DFT results

In3AlGa2P3Sb3 (space group P31c) by PET-MAD-S 1.6 (machine-learned potential) → bulk modulus B 56 GPa